Computed values

Task: estimate the transition-state theory on r2SCAN+rVV10 (no better than guessing on published processes) result for the initial uptake of tricarbonyl(2,3-dimethylbutadiene)ruthenium after the inhibitor ethanol (100 Pa; a layer with a one-molecule gap in each cell wherever it stays) on pristine TiN(100) compared to amorphous Si3N4 bearing NH2 (4.3 nm⁻²) and NH (4.3 nm⁻²) (precursor gas at 10 Pa) (remark: this method missed its lab check on sticking probabilities; first steps on ideal surfaces, not a film's selectivity; one patch of a glass that a learned potential made; the limits are for a further step that takes 1 s or no time; the slab has a lower form; this approach missed its lab check on selectivity; uptake on Si3N4 is rough; uptake on TiN(100) may be too low).
Answer: lower end of the estimated range of log10 of the TiN(100) versus Si3N4 uptake-rate ratio at 150 °C -7.1, lower end of the estimated range of log10 of the TiN(100) versus Si3N4 uptake-rate ratio at 250 °C -8.8, lower end of the estimated range of log10 of the TiN(100) versus Si3N4 uptake-rate ratio at 350 °C -10.0, log10(r_TiN(100)/r_Si3N4) upper bound (150 °C) -3.9, log10(r_TiN(100)/r_Si3N4) upper bound (250 °C) -3.6 and log10(r_TiN(100)/r_Si3N4) upper bound (350 °C) -3.4